First-principles data

We ran r2SCAN+rVV10 on Sn₃Se (Pmm2) and found that its interband ε2 at 3 eV is 15 and its interband ε2 at 5 eV is 3.9.
When Mo₄WNb₃ (P4/mmm) is calculated with r²SCAN, the interband ε2 at 3 eV is 21 and the interband ε2 at 5 eV is 21.
When NbZr₃ (Cmcm) is calculated with r²SCAN, the interband ε2 at 0.5 eV is 103, the interband ε2 at 0.75 eV is 73, the interband ε2 at 1 eV is 51, the interband ε2 at 1.25 eV is 52, the interband ε2 at 1.5 eV is 40 and the interband ε2 at 2 eV is 26.
We ran r²SCAN on Ga₄ZnPd₃Y₂ (P4̄m2) and found that its interband ε2 at 3 eV is 7.0 and its interband ε2 at 5 eV is 7.0.
When Y2Zn (I4/mmm) is calculated with r²SCAN, the interband ε2 at 0.5 eV is 39, the interband ε2 at 0.75 eV is 41, the interband ε2 at 1 eV is 37, the interband ε2 at 1.25 eV is 31, the interband ε2 at 1.5 eV is 21 and the interband ε2 at 2 eV is 13.
When AlCu₄Y₂Si₃ (P4̄m2) is calculated with r²SCAN, the interband ε2 at 0.5 eV is 61, the interband ε2 at 0.75 eV is 28, the interband ε2 at 1 eV is 22, the interband ε2 at 1.25 eV is 16, the interband ε2 at 1.5 eV is 14 and the interband ε2 at 2 eV is 16.
When LaYAuGa (F-43m) is calculated with r²SCAN, the interband ε2 at 3 eV is 8.6 and the interband ε2 at 5 eV is 7.4.
When Mo₁₄VNb (Cmmm) is calculated with r²SCAN, the interband ε2 at 3 eV is 23 and the interband ε2 at 5 eV is 19.
When Pt₄Pd₂Mg₂P (I4/mmm) is calculated with r²SCAN, the interband ε2 at 0.5 eV is 49, the interband ε2 at 0.75 eV is 44, the interband ε2 at 1 eV is 40, the interband ε2 at 1.25 eV is 35, the interband ε2 at 1.5 eV is 32 and the interband ε2 at 2 eV is 18.
When SnYCa₂N (P4/mmm) is calculated with r²SCAN, the interband ε2 at 3 eV is 11 and the interband ε2 at 5 eV is 8.1.
When Zn₁₁Sr₃ (Immm) is calculated with r²SCAN, the interband ε2 at 0.5 eV is 101, the interband ε2 at 0.75 eV is 79, the interband ε2 at 1 eV is 50, the interband ε2 at 1.25 eV is 38, the interband ε2 at 1.5 eV is 29 and the interband ε2 at 2 eV is 17.
We ran r²SCAN on Co₃TiH (Pm3̄m) and found that its interband ε2 at 3 eV is 27 and its interband ε2 at 5 eV is 6.2.
When La6Rh2In (C2/m) is calculated with r²SCAN, the interband ε2 at 0.5 eV is 68, the interband ε2 at 0.75 eV is 61, the interband ε2 at 1 eV is 47, the interband ε2 at 1.25 eV is 32, the interband ε2 at 1.5 eV is 25 and the interband ε2 at 2 eV is 21.
We ran r²SCAN on AlZn₂AuY (Imm2) and found that its interband ε2 at 0.5 eV is 47, its interband ε2 at 0.75 eV is 35, its interband ε2 at 1 eV is 34, its interband ε2 at 1.25 eV is 23, its interband ε2 at 1.5 eV is 16 and its interband ε2 at 2 eV is 11.
When InTiSc₂N (P4/mmm) is calculated with r²SCAN, the interband ε2 at 0.5 eV is 24, the interband ε2 at 0.75 eV is 18, the interband ε2 at 1 eV is 15, the interband ε2 at 1.25 eV is 15, the interband ε2 at 1.5 eV is 14 and the interband ε2 at 2 eV is 19.
When NbTa₂Sc₃C₆ (C2/m) is calculated with r²SCAN, the interband ε2 at 3 eV is 9.7 and the interband ε2 at 5 eV is 9.9.